DFT results

Task: estimate the DFT (PBE) result for trigonal K4Fe4O7Cl2 [P-3, trigonal].
Answer: volume 20.7 Å³ per atom

Q: What does r2SCAN meta-GGA give for cubic Tl2TiCl6 [Fm-3m, cubic]?
A: The electronic permittivity by r2SCAN is 4.32.

Q: What does DFT (PBE) give for rhombohedral LaMo6Se8 [R-3, rhombohedral]?
A: The net moment is 0.00 μB per atom.

Q: What does r2SCAN meta-GGA give for monoclinic FeOsO4 [P2/c, monoclinic]?
A: The lead of the lowest order, collinear or not, over parallel spins is 0.0 meV per magnetic atom.

Q: What does r2SCAN+rVV10 give for hexagonal EuBeSi [P63/mmc, hexagonal]?
A: The net moment is 2.34 μB per atom.

Task: estimate the r2SCAN meta-GGA result for monoclinic VCrH2 [C2/m, monoclinic].
Answer: theoretical band gap 0.00 eV

Task: estimate the HSE06 hybrid DFT result for tetragonal ScUO4 [P4/mmm, tetragonal].
Answer: theoretical least direct gap 2.22 eV

Task: estimate the DFT (PBE) result for tetragonal CaMgSi (calcium magnesium silicide) [P4/nmm, tetragonal].
Answer: energy of formation -0.42 eV per atom